Relaxed structures from a DFT study of the reaction PH3(g) + Cl* → PH2* + HCl(g) (exchange with a surface group; the molecule's H atom bonds to the surface group's Cl atom, and the rest of the molecule stays on the surface) at a surface In atom at the trench's edge on otherwise clean InAs(001)-β2(2×4)

They can include metastable forms and reference structures, such as a clean host or a free molecule. Learned potentials proposed many of the starting structures, and made any amorphous part.

A slab (As56ClH28In44P), relaxed in r2SCAN+rVV10 with the first 56 atoms held:
130
Lattice="17.2042 0 0 0 17.2042 0 0 0 25" pbc="T T F"
H 0.987 0 6
H 3.314 0 6
H 7.615 0 6
H 9.589 0 6
H 11.916 0 6
H 16.217 0 6
H 3.314 4.301 6
H 5.288 4.301 6
H 7.615 4.301 6
H 11.916 4.301 6
H 13.89 4.301 6
H 16.217 4.301 6
H 0.987 8.602 6
H 3.314 8.602 6
H 7.615 8.602 6
H 9.589 8.602 6
H 11.916 8.602 6
H 16.217 8.602 6
H 3.314 12.903 6
H 5.288 12.903 6
H 7.615 12.903 6
H 11.916 12.903 6
H 13.89 12.903 6
H 16.217 12.903 6
As 2.15 0 6.994
As 6.452 0 6.994
As 10.753 0 6.994
As 15.054 0 6.994
As 2.15 4.301 6.994
As 6.452 4.301 6.994
As 10.753 4.301 6.994
As 15.054 4.301 6.994
As 2.15 8.602 6.994
As 6.452 8.602 6.994
As 10.753 8.602 6.994
As 15.054 8.602 6.994
As 2.15 12.903 6.994
As 6.452 12.903 6.994
As 10.753 12.903 6.994
As 15.054 12.903 6.994
In 2.15 2.15 8.514
In 6.452 2.15 8.514
In 10.753 2.15 8.514
In 15.054 2.15 8.514
In 2.15 6.452 8.514
In 6.452 6.452 8.514
In 10.753 6.452 8.514
In 15.054 6.452 8.514
In 2.15 10.753 8.514
In 6.452 10.753 8.514
In 10.753 10.753 8.514
In 15.054 10.753 8.514
In 2.15 15.054 8.514
In 6.452 15.054 8.514
In 10.753 15.054 8.514
In 15.054 15.054 8.514
As 12.898 2.112 9.967
As 4.324 2.172 10.025
As 0.049 2.255 9.963
As 8.619 2.261 10.023
As 4.326 6.422 10.031
As 8.619 6.351 10.02
As 12.899 10.717 9.969
As 4.324 10.786 10.025
As 8.62 10.838 10.026
As 0.049 10.853 9.963
As 8.62 14.938 10.027
As 4.326 15.025 10.03
As 12.974 6.442 10.144
As 17.191 6.414 10.132
As 17.195 15.024 10.125
As 12.971 15.051 10.132
In 8.699 -0.001 11.346
In 8.721 8.587 11.378
In 16.978 0.128 11.473
In 4.377 8.607 11.455
In 16.962 8.726 11.471
In 4.382 17.202 11.469
In 13.331 0.077 11.552
In 13.152 4.169 11.616
In 4.418 4.292 11.625
In 13.293 8.685 11.572
In 13.143 12.793 11.597
In 4.439 12.904 11.636
In 17.116 4.226 11.7
In 8.694 4.317 11.704
In 17.152 12.838 11.682
In 8.684 12.88 11.71
As 2.094 0.01 12.845
As 2.083 8.623 12.832
As 6.565 8.617 12.842
As 10.937 8.608 12.799
As 6.572 17.2 12.847
As 10.948 17.198 12.787
As 2.24 4.289 13.202
As 10.88 4.258 13.192
As 15.13 12.039 13.222
As 2.254 12.907 13.205
As 10.881 12.893 13.213
As 15.175 0.908 13.26
As 15.117 3.409 13.264
As 6.533 4.263 13.305
As 15.166 9.535 13.257
As 6.539 12.897 13.329
In 2.899 1.986 14.342
In 10.229 1.967 14.326
In 2.828 6.616 14.312
In 2.884 10.597 14.332
In 2.901 15.222 14.32
In 10.209 15.21 14.294
In 10.817 6.588 14.46
In 10.477 10.575 14.459
In 6.364 6.648 14.553
In 6.565 1.883 14.67
In 6.548 10.512 14.659
In 6.56 15.291 14.65
H 13.846 11.268 15.744
As 8.645 7.46 15.784
Cl 12.751 6.628 15.885
P 12.704 10.494 16.042
As 4.4 7.354 16.241
As 4.446 9.839 16.244
As 8.651 9.893 16.231
As 8.663 15.943 16.238
As 4.465 15.955 16.242
As 4.468 1.234 16.256
As 8.667 1.223 16.253
H 13.27 9.226 16.282
H 8.713 6.979 17.215
H 12.456 10.915 17.365

A slab (As56ClH28In44P), relaxed in r2SCAN+rVV10 with the first 56 atoms held:
130
Lattice="17.2042 0 0 0 17.2042 0 0 0 25" pbc="T T F"
H 0.987 0 6
H 3.314 0 6
H 7.615 0 6
H 9.589 0 6
H 11.916 0 6
H 16.217 0 6
H 3.314 4.301 6
H 5.288 4.301 6
H 7.615 4.301 6
H 11.916 4.301 6
H 13.89 4.301 6
H 16.217 4.301 6
H 0.987 8.602 6
H 3.314 8.602 6
H 7.615 8.602 6
H 9.589 8.602 6
H 11.916 8.602 6
H 16.217 8.602 6
H 3.314 12.903 6
H 5.288 12.903 6
H 7.615 12.903 6
H 11.916 12.903 6
H 13.89 12.903 6
H 16.217 12.903 6
As 2.15 0 6.994
As 6.452 0 6.994
As 10.753 0 6.994
As 15.054 0 6.994
As 2.15 4.301 6.994
As 6.452 4.301 6.994
As 10.753 4.301 6.994
As 15.054 4.301 6.994
As 2.15 8.602 6.994
As 6.452 8.602 6.994
As 10.753 8.602 6.994
As 15.054 8.602 6.994
As 2.15 12.903 6.994
As 6.452 12.903 6.994
As 10.753 12.903 6.994
As 15.054 12.903 6.994
In 2.15 2.15 8.514
In 6.452 2.15 8.514
In 10.753 2.15 8.514
In 15.054 2.15 8.514
In 2.15 6.452 8.514
In 6.452 6.452 8.514
In 10.753 6.452 8.514
In 15.054 6.452 8.514
In 2.15 10.753 8.514
In 6.452 10.753 8.514
In 10.753 10.753 8.514
In 15.054 10.753 8.514
In 2.15 15.054 8.514
In 6.452 15.054 8.514
In 10.753 15.054 8.514
In 15.054 15.054 8.514
As 12.895 2.097 9.966
As 4.325 2.177 10.023
As 0.047 2.28 9.966
As 8.62 2.256 10.024
As 8.622 6.338 10.02
As 4.332 6.417 10.025
As 12.898 10.724 9.963
As 4.331 10.772 10.025
As 8.62 10.842 10.029
As 0.044 10.854 9.962
As 8.62 14.946 10.024
As 4.327 15.021 10.031
As 12.969 6.447 10.142
As 17.191 6.414 10.14
As 17.191 15.024 10.124
As 12.969 15.052 10.138
In 8.686 0 11.357
In 8.696 8.578 11.36
In 4.368 0.002 11.461
In 16.982 0.14 11.457
In 4.381 8.591 11.462
In 13.361 8.696 11.539
In 17.038 8.731 11.498
In 13.336 0.074 11.566
In 13.188 4.164 11.58
In 4.391 4.298 11.633
In 13.181 12.791 11.59
In 4.418 12.892 11.628
In 17.198 4.236 11.744
In 8.669 4.306 11.71
In 17.142 12.836 11.685
In 8.661 12.895 11.703
As 2.083 0.002 12.839
As 2.132 8.589 12.82
As 10.963 8.637 12.759
As 6.558 17.194 12.849
As 10.94 17.19 12.795
As 6.571 8.598 12.862
As 15.133 3.42 13.245
As 10.89 4.234 13.178
As 2.276 4.322 13.225
As 15.124 12.03 13.249
As 2.242 12.898 13.203
As 10.883 12.917 13.206
As 15.181 0.92 13.261
As 6.518 4.258 13.306
As 15.195 9.531 13.253
As 6.524 12.893 13.331
In 10.195 1.95 14.333
In 2.858 2.001 14.318
In 10.677 6.592 14.346
In 2.863 10.575 14.317
In 10.229 10.615 14.291
In 2.881 15.213 14.309
In 10.176 15.219 14.318
In 2.366 6.649 14.593
In 6.212 6.627 14.554
In 6.527 1.881 14.668
In 6.496 10.506 14.667
In 6.535 15.29 14.657
H 14.005 5.581 14.988
H 13.988 7.738 15.239
Cl 0.1 6.566 15.478
P 13.175 6.609 15.496
As 8.598 7.45 15.785
As 4.427 1.235 16.237
As 8.668 9.884 16.227
As 4.437 15.956 16.235
As 8.633 1.23 16.262
As 4.325 7.339 16.259
As 4.414 9.826 16.257
As 8.632 15.95 16.259
H 13.4 6.436 16.876
H 8.831 6.981 17.205

A slab (As56ClH28In44P), relaxed in r2SCAN+rVV10 with the first 56 atoms held:
130
Lattice="17.2042 0 0 0 17.2042 0 0 0 25" pbc="T T F"
H 0.987 0 6
H 3.314 0 6
H 7.615 0 6
H 9.589 0 6
H 11.916 0 6
H 16.217 0 6
H 3.314 4.301 6
H 5.288 4.301 6
H 7.615 4.301 6
H 11.916 4.301 6
H 13.89 4.301 6
H 16.217 4.301 6
H 0.987 8.602 6
H 3.314 8.602 6
H 7.615 8.602 6
H 9.589 8.602 6
H 11.916 8.602 6
H 16.217 8.602 6
H 3.314 12.903 6
H 5.288 12.903 6
H 7.615 12.903 6
H 11.916 12.903 6
H 13.89 12.903 6
H 16.217 12.903 6
As 2.15 0 6.994
As 6.452 0 6.994
As 10.753 0 6.994
As 15.054 0 6.994
As 2.15 4.301 6.994
As 6.452 4.301 6.994
As 10.753 4.301 6.994
As 15.054 4.301 6.994
As 2.15 8.602 6.994
As 6.452 8.602 6.994
As 10.753 8.602 6.994
As 15.054 8.602 6.994
As 2.15 12.903 6.994
As 6.452 12.903 6.994
As 10.753 12.903 6.994
As 15.054 12.903 6.994
In 2.15 2.15 8.514
In 6.452 2.15 8.514
In 10.753 2.15 8.514
In 15.054 2.15 8.514
In 2.15 6.452 8.514
In 6.452 6.452 8.514
In 10.753 6.452 8.514
In 15.054 6.452 8.514
In 2.15 10.753 8.514
In 6.452 10.753 8.514
In 10.753 10.753 8.514
In 15.054 10.753 8.514
In 2.15 15.054 8.514
In 6.452 15.054 8.514
In 10.753 15.054 8.514
In 15.054 15.054 8.514
As 12.898 2.111 9.967
As 4.323 2.172 10.025
As 0.049 2.255 9.963
As 8.618 2.261 10.023
As 4.325 6.422 10.03
As 8.619 6.351 10.02
As 12.899 10.717 9.968
As 4.324 10.786 10.025
As 8.62 10.838 10.027
As 0.049 10.853 9.963
As 8.62 14.937 10.027
As 4.326 15.025 10.03
As 12.973 6.442 10.144
As 17.191 6.414 10.132
As 17.195 15.024 10.125
As 12.971 15.05 10.132
In 8.699 -0.001 11.346
In 8.721 8.587 11.38
In 16.978 0.128 11.473
In 4.376 8.607 11.454
In 16.963 8.726 11.469
In 4.383 17.202 11.468
In 13.33 0.076 11.552
In 13.151 4.169 11.615
In 4.417 4.291 11.625
In 13.292 8.684 11.572
In 13.141 12.792 11.597
In 4.439 12.904 11.636
In 17.116 4.225 11.7
In 8.692 4.317 11.704
In 17.152 12.839 11.682
In 8.683 12.88 11.709
As 2.094 0.01 12.844
As 2.083 8.622 12.831
As 6.564 8.617 12.842
As 10.937 8.609 12.802
As 6.572 17.199 12.848
As 10.947 17.197 12.788
As 2.239 4.289 13.203
As 10.878 4.259 13.192
As 15.13 12.037 13.222
As 2.254 12.908 13.205
As 10.88 12.893 13.214
As 15.175 0.908 13.259
As 15.116 3.409 13.263
As 6.531 4.263 13.305
As 15.166 9.533 13.254
As 6.538 12.897 13.329
In 2.899 1.986 14.342
In 10.228 1.967 14.327
In 2.827 6.616 14.312
In 2.883 10.597 14.332
In 2.9 15.223 14.32
In 10.208 15.21 14.295
In 10.815 6.586 14.462
In 10.475 10.576 14.463
In 6.362 6.648 14.553
In 6.563 1.882 14.67
In 6.547 10.512 14.659
In 6.559 15.291 14.651
H 13.848 11.252 15.726
As 8.642 7.46 15.785
Cl 12.743 6.622 15.895
P 12.702 10.491 16.04
As 4.398 7.355 16.241
As 4.444 9.841 16.243
As 8.648 9.892 16.232
As 8.662 15.943 16.239
As 4.465 15.954 16.242
As 4.466 1.233 16.257
As 8.666 1.223 16.254
H 13.256 9.219 16.28
H 8.71 6.977 17.214
H 12.467 10.921 17.362

A slab (As56ClH28In44P), relaxed in r2SCAN+rVV10 with the first 56 atoms held:
130
Lattice="17.2042 0 0 0 17.2042 0 0 0 25" pbc="T T F"
H 0.987 0 6
H 3.314 0 6
H 7.615 0 6
H 9.589 0 6
H 11.916 0 6
H 16.217 0 6
H 3.314 4.301 6
H 5.288 4.301 6
H 7.615 4.301 6
H 11.916 4.301 6
H 13.89 4.301 6
H 16.217 4.301 6
H 0.987 8.602 6
H 3.314 8.602 6
H 7.615 8.602 6
H 9.589 8.602 6
H 11.916 8.602 6
H 16.217 8.602 6
H 3.314 12.903 6
H 5.288 12.903 6
H 7.615 12.903 6
H 11.916 12.903 6
H 13.89 12.903 6
H 16.217 12.903 6
As 2.15 0 6.994
As 6.452 0 6.994
As 10.753 0 6.994
As 15.054 0 6.994
As 2.15 4.301 6.994
As 6.452 4.301 6.994
As 10.753 4.301 6.994
As 15.054 4.301 6.994
As 2.15 8.602 6.994
As 6.452 8.602 6.994
As 10.753 8.602 6.994
As 15.054 8.602 6.994
As 2.15 12.903 6.994
As 6.452 12.903 6.994
As 10.753 12.903 6.994
As 15.054 12.903 6.994
In 2.15 2.15 8.514
In 6.452 2.15 8.514
In 10.753 2.15 8.514
In 15.054 2.15 8.514
In 2.15 6.452 8.514
In 6.452 6.452 8.514
In 10.753 6.452 8.514
In 15.054 6.452 8.514
In 2.15 10.753 8.514
In 6.452 10.753 8.514
In 10.753 10.753 8.514
In 15.054 10.753 8.514
In 2.15 15.054 8.514
In 6.452 15.054 8.514
In 10.753 15.054 8.514
In 15.054 15.054 8.514
As 12.898 2.103 9.97
As 4.323 2.172 10.026
As 0.048 2.256 9.963
As 8.617 2.256 10.02
As 8.616 6.341 10.016
As 4.324 6.421 10.03
As 12.899 10.713 9.965
As 4.324 10.79 10.024
As 8.622 10.839 10.031
As 0.049 10.855 9.963
As 4.327 15.027 10.03
As 8.623 14.968 10.033
As 12.972 6.443 10.143
As 17.19 6.415 10.131
As 12.972 15.042 10.132
As 17.194 15.013 10.125
In 8.724 0.021 11.387
In 4.376 8.608 11.449
In 8.723 8.574 11.366
In 4.392 -0.001 11.47
In 16.991 0.12 11.46
In 16.957 8.728 11.47
In 13.31 0.063 11.56
In 13.115 4.168 11.616
In 4.41 4.292 11.627
In 13.32 8.687 11.565
In 13.173 12.782 11.591
In 4.436 12.907 11.637
In 17.118 4.228 11.698
In 8.668 4.305 11.701
In 17.133 12.831 11.695
In 8.682 12.902 11.694
As 2.099 0.009 12.84
As 10.959 0.007 12.832
As 2.085 8.624 12.827
As 6.568 8.618 12.835
As 10.956 8.598 12.799
As 6.576 0.001 12.856
As 15.184 0.899 13.237
As 15.105 3.403 13.244
As 2.232 4.289 13.206
As 10.84 4.26 13.163
As 2.251 12.91 13.203
As 10.891 12.91 13.215
As 6.518 4.26 13.308
As 15.172 9.52 13.269
As 15.122 12.021 13.251
As 6.541 12.911 13.326
In 2.894 1.984 14.343
In 2.826 6.62 14.309
In 2.881 10.6 14.327
In 10.257 10.598 14.303
In 2.899 15.223 14.322
In 10.188 15.219 14.322
In 10.452 1.98 14.481
In 6.363 6.648 14.545
In 10.824 6.568 14.455
In 6.531 10.522 14.641
In 6.57 1.882 14.687
In 6.56 15.304 14.666
As 8.649 7.455 15.773
H 13.913 1.681 15.889
Cl 12.72 6.473 15.922
P 12.683 2.345 16.071
H 13.119 3.685 16.155
As 4.404 7.359 16.236
As 4.451 9.842 16.241
As 8.659 9.887 16.223
As 4.455 15.957 16.248
As 4.453 1.238 16.259
As 8.654 1.259 16.253
As 8.654 15.977 16.265
H 8.719 6.99 17.208
H 12.462 2.079 17.439

A slab (As56H27In44P), relaxed in r2SCAN+rVV10 with the first 56 atoms held:
128
Lattice="17.2042 0 0 0 17.2042 0 0 0 25" pbc="T T F"
H 0.987 0 6
H 3.314 0 6
H 7.615 0 6
H 9.589 0 6
H 11.916 0 6
H 16.217 0 6
H 3.314 4.301 6
H 5.288 4.301 6
H 7.615 4.301 6
H 11.916 4.301 6
H 13.89 4.301 6
H 16.217 4.301 6
H 0.987 8.602 6
H 3.314 8.602 6
H 7.615 8.602 6
H 9.589 8.602 6
H 11.916 8.602 6
H 16.217 8.602 6
H 3.314 12.903 6
H 5.288 12.903 6
H 7.615 12.903 6
H 11.916 12.903 6
H 13.89 12.903 6
H 16.217 12.903 6
As 2.15 0 6.994
As 6.452 0 6.994
As 10.753 0 6.994
As 15.054 0 6.994
As 2.15 4.301 6.994
As 6.452 4.301 6.994
As 10.753 4.301 6.994
As 15.054 4.301 6.994
As 2.15 8.602 6.994
As 6.452 8.602 6.994
As 10.753 8.602 6.994
As 15.054 8.602 6.994
As 2.15 12.903 6.994
As 6.452 12.903 6.994
As 10.753 12.903 6.994
As 15.054 12.903 6.994
In 2.15 2.15 8.514
In 6.452 2.15 8.514
In 10.753 2.15 8.514
In 15.054 2.15 8.514
In 2.15 6.452 8.514
In 6.452 6.452 8.514
In 10.753 6.452 8.514
In 15.054 6.452 8.514
In 2.15 10.753 8.514
In 6.452 10.753 8.514
In 10.753 10.753 8.514
In 15.054 10.753 8.514
In 2.15 15.054 8.514
In 6.452 15.054 8.514
In 10.753 15.054 8.514
In 15.054 15.054 8.514
As 12.898 2.099 9.965
As 0.049 2.249 9.962
As 4.324 2.167 10.025
As 8.621 2.247 10.025
As 4.326 6.421 10.03
As 8.623 6.369 10.031
As 12.897 10.73 9.972
As 4.324 10.785 10.024
As 0.049 10.859 9.958
As 8.618 10.859 10.023
As 8.621 14.919 10.031
As 4.325 15.022 10.028
As 17.192 6.415 10.126
As 12.969 6.454 10.136
As 12.97 15.039 10.137
As 17.193 15.019 10.125
In 8.698 17.182 11.349
In 8.716 8.622 11.382
In 16.976 0.121 11.471
In 4.374 8.607 11.454
In 16.945 8.731 11.46
In 4.379 17.196 11.468
In 13.329 0.066 11.554
In 13.198 4.178 11.563
In 4.415 4.289 11.62
In 13.293 8.689 11.569
In 13.103 12.79 11.647
In 4.433 12.902 11.638
In 17.133 4.226 11.688
In 8.684 4.309 11.687
In 17.117 12.834 11.688
In 8.702 12.871 11.747
As 2.091 0.002 12.843
As 2.074 8.632 12.814
As 6.56 8.612 12.847
As 10.938 8.757 12.82
As 6.569 17.189 12.847
As 10.945 17.202 12.791
As 15.123 3.416 13.246
As 10.913 4.23 13.192
As 2.241 4.285 13.201
As 15.117 12.021 13.245
As 2.24 12.907 13.193
As 15.174 0.913 13.257
As 6.533 4.251 13.304
As 15.165 9.518 13.258
As 10.866 12.841 13.269
As 6.528 12.889 13.328
In 10.46 6.616 14.152
In 10.189 1.941 14.344
In 2.892 1.977 14.34
In 2.799 6.627 14.299
In 2.864 10.602 14.33
In 2.895 15.211 14.319
In 10.234 15.184 14.283
In 6.301 6.634 14.54
In 6.55 1.866 14.673
In 6.556 10.51 14.667
In 6.559 15.277 14.651
In 10.734 10.576 14.78
H 13.552 11.219 15.667
As 8.573 7.494 15.804
As 4.361 7.36 16.24
As 4.426 9.841 16.234
As 4.462 15.947 16.239
As 8.671 15.922 16.224
As 4.456 1.226 16.258
As 8.642 1.2 16.273
As 8.61 9.902 16.26
P 12.737 10.242 16.299
H 8.796 6.911 17.178
H 12.228 11.161 17.261

A slab (As56H27In44P), relaxed in r2SCAN+rVV10 with the first 56 atoms held:
128
Lattice="17.2042 0 0 0 17.2042 0 0 0 25" pbc="T T F"
H 0.987 0 6
H 3.314 0 6
H 7.615 0 6
H 9.589 0 6
H 11.916 0 6
H 16.217 0 6
H 3.314 4.301 6
H 5.288 4.301 6
H 7.615 4.301 6
H 11.916 4.301 6
H 13.89 4.301 6
H 16.217 4.301 6
H 0.987 8.602 6
H 3.314 8.602 6
H 7.615 8.602 6
H 9.589 8.602 6
H 11.916 8.602 6
H 16.217 8.602 6
H 3.314 12.903 6
H 5.288 12.903 6
H 7.615 12.903 6
H 11.916 12.903 6
H 13.89 12.903 6
H 16.217 12.903 6
As 2.15 0 6.994
As 6.452 0 6.994
As 10.753 0 6.994
As 15.054 0 6.994
As 2.15 4.301 6.994
As 6.452 4.301 6.994
As 10.753 4.301 6.994
As 15.054 4.301 6.994
As 2.15 8.602 6.994
As 6.452 8.602 6.994
As 10.753 8.602 6.994
As 15.054 8.602 6.994
As 2.15 12.903 6.994
As 6.452 12.903 6.994
As 10.753 12.903 6.994
As 15.054 12.903 6.994
In 2.15 2.15 8.514
In 6.452 2.15 8.514
In 10.753 2.15 8.514
In 15.054 2.15 8.514
In 2.15 6.452 8.514
In 6.452 6.452 8.514
In 10.753 6.452 8.514
In 15.054 6.452 8.514
In 2.15 10.753 8.514
In 6.452 10.753 8.514
In 10.753 10.753 8.514
In 15.054 10.753 8.514
In 2.15 15.054 8.514
In 6.452 15.054 8.514
In 10.753 15.054 8.514
In 15.054 15.054 8.514
As 12.897 2.113 9.968
As 4.323 2.173 10.025
As 0.049 2.255 9.964
As 8.619 2.265 10.024
As 8.619 6.338 10.016
As 4.325 6.423 10.03
As 12.898 10.718 9.963
As 4.324 10.788 10.025
As 8.622 10.83 10.03
As 0.049 10.856 9.964
As 8.62 14.947 10.023
As 4.326 15.027 10.03
As 12.971 6.442 10.145
As 17.193 6.415 10.13
As 12.971 15.05 10.134
As 17.194 15.021 10.129
In 8.7 0.006 11.35
In 8.726 8.567 11.375
In 4.38 0 11.469
In 16.975 0.127 11.474
In 4.372 8.608 11.453
In 16.958 8.726 11.468
In 13.33 0.077 11.553
In 13.118 4.167 11.626
In 4.415 4.293 11.626
In 13.292 8.692 11.566
In 13.173 12.787 11.588
In 4.433 12.906 11.635
In 17.114 4.229 11.698
In 8.697 4.317 11.717
In 17.133 12.834 11.694
In 8.681 12.89 11.694
As 2.092 0.011 12.845
As 6.57 -0.001 12.847
As 2.083 8.62 12.835
As 6.566 8.621 12.832
As 10.945 8.564 12.818
As 10.948 17.186 12.79
As 2.238 4.292 13.205
As 10.868 4.294 13.217
As 2.251 12.908 13.206
As 10.892 12.905 13.209
As 15.172 0.914 13.262
As 15.109 3.416 13.256
As 6.528 4.267 13.303
As 15.165 9.522 13.256
As 15.12 12.022 13.251
As 6.54 12.908 13.323
In 2.898 1.988 14.341
In 10.235 1.977 14.303
In 2.845 6.617 14.312
In 2.886 10.598 14.33
In 10.256 10.59 14.29
In 2.897 15.223 14.322
In 10.192 15.213 14.311
In 6.397 6.656 14.549
In 10.991 6.606 14.594
In 6.537 10.52 14.643
In 6.563 1.89 14.668
In 6.557 15.301 14.656
H 13.846 7.091 14.959
H 13.331 5.287 15.803
As 8.691 7.447 15.764
P 13.055 6.658 16.063
As 8.674 1.241 16.239
As 4.426 7.357 16.236
As 4.458 9.841 16.243
As 8.667 9.883 16.218
As 4.461 15.957 16.244
As 4.467 1.237 16.256
As 8.653 15.962 16.251
H 8.674 7.008 17.211

A slab (As56H27In44P), relaxed in r2SCAN+rVV10 with the first 56 atoms held:
128
Lattice="17.2042 0 0 0 17.2042 0 0 0 25" pbc="T T F"
H 0.987 0 6
H 3.314 0 6
H 7.615 0 6
H 9.589 0 6
H 11.916 0 6
H 16.217 0 6
H 3.314 4.301 6
H 5.288 4.301 6
H 7.615 4.301 6
H 11.916 4.301 6
H 13.89 4.301 6
H 16.217 4.301 6
H 0.987 8.602 6
H 3.314 8.602 6
H 7.615 8.602 6
H 9.589 8.602 6
H 11.916 8.602 6
H 16.217 8.602 6
H 3.314 12.903 6
H 5.288 12.903 6
H 7.615 12.903 6
H 11.916 12.903 6
H 13.89 12.903 6
H 16.217 12.903 6
As 2.15 0 6.994
As 6.452 0 6.994
As 10.753 0 6.994
As 15.054 0 6.994
As 2.15 4.301 6.994
As 6.452 4.301 6.994
As 10.753 4.301 6.994
As 15.054 4.301 6.994
As 2.15 8.602 6.994
As 6.452 8.602 6.994
As 10.753 8.602 6.994
As 15.054 8.602 6.994
As 2.15 12.903 6.994
As 6.452 12.903 6.994
As 10.753 12.903 6.994
As 15.054 12.903 6.994
In 2.15 2.15 8.514
In 6.452 2.15 8.514
In 10.753 2.15 8.514
In 15.054 2.15 8.514
In 2.15 6.452 8.514
In 6.452 6.452 8.514
In 10.753 6.452 8.514
In 15.054 6.452 8.514
In 2.15 10.753 8.514
In 6.452 10.753 8.514
In 10.753 10.753 8.514
In 15.054 10.753 8.514
In 2.15 15.054 8.514
In 6.452 15.054 8.514
In 10.753 15.054 8.514
In 15.054 15.054 8.514
As 12.898 2.111 9.967
As 4.324 2.173 10.026
As 0.049 2.256 9.966
As 8.619 2.267 10.024
As 8.618 6.337 10.013
As 4.325 6.424 10.031
As 12.899 10.717 9.962
As 0.049 10.849 9.967
As 4.324 10.786 10.026
As 8.62 10.84 10.025
As 4.326 15.026 10.031
As 8.62 14.951 10.023
As 12.971 6.441 10.144
As 17.192 6.415 10.132
As 12.971 15.05 10.132
As 17.194 15.018 10.128
In 8.701 0.008 11.351
In 8.713 8.574 11.357
In 4.38 0 11.47
In 16.974 0.126 11.471
In 4.368 8.607 11.458
In 16.95 8.722 11.478
In 13.333 0.076 11.552
In 13.127 4.165 11.625
In 4.414 4.294 11.626
In 13.295 8.691 11.567
In 13.177 12.787 11.584
In 4.432 12.904 11.635
In 17.108 4.23 11.703
In 8.698 4.317 11.716
In 17.132 12.83 11.694
In 8.681 12.895 11.694
As 2.092 0.011 12.845
As 6.571 -0.002 12.847
As 2.08 8.619 12.842
As 6.567 8.62 12.832
As 10.932 8.576 12.788
As 10.95 17.189 12.79
As 2.238 4.293 13.206
As 10.872 4.288 13.208
As 2.251 12.906 13.207
As 10.895 12.911 13.204
As 15.174 0.907 13.262
As 15.108 3.41 13.265
As 6.531 4.266 13.302
As 15.156 9.521 13.269
As 15.119 12.024 13.251
As 6.542 12.908 13.323
In 2.9 1.988 14.34
In 10.236 1.978 14.305
In 2.852 6.616 14.315
In 2.893 10.597 14.331
In 10.259 10.594 14.275
In 2.898 15.223 14.32
In 10.194 15.217 14.309
In 11.003 6.614 14.553
In 6.414 6.654 14.55
In 6.546 10.519 14.642
In 6.565 1.888 14.669
In 6.558 15.3 14.656
P 13.287 6.62 15.639
As 8.719 7.45 15.763
As 8.675 1.24 16.241
As 4.442 7.356 16.234
As 4.47 9.84 16.242
As 8.685 9.886 16.214
As 4.462 15.957 16.244
As 4.468 1.236 16.255
As 8.655 15.961 16.251
H 13.015 7.767 16.435
H 12.912 5.715 16.671
H 8.71 7.01 17.21

A slab (As56H27In44P), relaxed in r2SCAN+rVV10 with the first 56 atoms held:
128
Lattice="17.2042 0 0 0 17.2042 0 0 0 25" pbc="T T F"
H 0.987 0 6
H 3.314 0 6
H 7.615 0 6
H 9.589 0 6
H 11.916 0 6
H 16.217 0 6
H 3.314 4.301 6
H 5.288 4.301 6
H 7.615 4.301 6
H 11.916 4.301 6
H 13.89 4.301 6
H 16.217 4.301 6
H 0.987 8.602 6
H 3.314 8.602 6
H 7.615 8.602 6
H 9.589 8.602 6
H 11.916 8.602 6
H 16.217 8.602 6
H 3.314 12.903 6
H 5.288 12.903 6
H 7.615 12.903 6
H 11.916 12.903 6
H 13.89 12.903 6
H 16.217 12.903 6
As 2.15 0 6.994
As 6.452 0 6.994
As 10.753 0 6.994
As 15.054 0 6.994
As 2.15 4.301 6.994
As 6.452 4.301 6.994
As 10.753 4.301 6.994
As 15.054 4.301 6.994
As 2.15 8.602 6.994
As 6.452 8.602 6.994
As 10.753 8.602 6.994
As 15.054 8.602 6.994
As 2.15 12.903 6.994
As 6.452 12.903 6.994
As 10.753 12.903 6.994
As 15.054 12.903 6.994
In 2.15 2.15 8.514
In 6.452 2.15 8.514
In 10.753 2.15 8.514
In 15.054 2.15 8.514
In 2.15 6.452 8.514
In 6.452 6.452 8.514
In 10.753 6.452 8.514
In 15.054 6.452 8.514
In 2.15 10.753 8.514
In 6.452 10.753 8.514
In 10.753 10.753 8.514
In 15.054 10.753 8.514
In 2.15 15.054 8.514
In 6.452 15.054 8.514
In 10.753 15.054 8.514
In 15.054 15.054 8.514
As 12.898 2.112 9.968
As 4.325 2.173 10.025
As 0.049 2.261 9.966
As 8.62 2.268 10.023
As 8.617 6.338 10.015
As 4.325 6.424 10.03
As 12.899 10.719 9.963
As 4.324 10.789 10.024
As 8.62 10.838 10.026
As 0.05 10.851 9.965
As 4.326 15.026 10.031
As 8.621 14.951 10.024
As 12.971 6.443 10.145
As 17.191 6.417 10.131
As 17.193 15.02 10.13
As 12.972 15.052 10.132
In 8.702 0.009 11.351
In 8.711 8.573 11.36
In 4.381 -0.001 11.468
In 16.976 0.129 11.47
In 4.366 8.609 11.454
In 16.95 8.725 11.478
In 13.332 0.077 11.553
In 13.128 4.167 11.625
In 4.414 4.295 11.626
In 13.292 8.692 11.567
In 13.178 12.788 11.584
In 4.432 12.905 11.638
In 17.108 4.233 11.704
In 8.698 4.319 11.717
In 17.131 12.831 11.694
In 8.682 12.894 11.694
As 2.093 0.011 12.843
As 6.572 0 12.846
As 2.081 8.623 12.84
As 6.561 8.619 12.831
As 10.931 8.57 12.79
As 10.949 17.188 12.79
As 2.238 4.295 13.206
As 10.872 4.286 13.211
As 2.249 12.908 13.206
As 10.895 12.911 13.204
As 15.176 0.91 13.259
As 15.109 3.413 13.266
As 6.531 4.266 13.302
As 15.157 9.52 13.268
As 15.119 12.024 13.251
As 6.544 12.909 13.323
In 2.899 1.988 14.338
In 10.235 1.976 14.305
In 2.849 6.62 14.314
In 2.893 10.599 14.333
In 10.26 10.592 14.275
In 2.895 15.224 14.322
In 10.191 15.216 14.308
In 6.41 6.653 14.55
In 11.001 6.611 14.559
In 6.544 10.519 14.64
In 6.564 1.889 14.668
In 6.555 15.303 14.655
P 13.251 6.659 15.715
As 8.713 7.448 15.76
As 8.674 1.241 16.242
As 4.438 7.357 16.234
As 4.469 9.842 16.245
As 8.681 9.884 16.211
As 4.46 15.958 16.245
As 4.467 1.237 16.253
As 8.653 15.961 16.25
H 12.952 7.86 16.417
H 12.82 5.834 16.791
H 8.703 7.008 17.206
